* KMg₄Sb₃ (R3̄m, no. 166): HSE calculated smallest direct band-gap energy Eg,dir 1.38 eV
* CaI₂ (P3̄m1, no. 164): HSE calculated smallest direct band-gap energy Eg,dir 5.23 eV
* LaCuNb₂O₇ (P4/mmm, no. 123): r²SCAN calculated energy gap 0.55 eV
* Ba₂PbI₃F₃ (P4/nmm, no. 129): r²SCAN+rVV10 net spin moment 0.00 μB/atom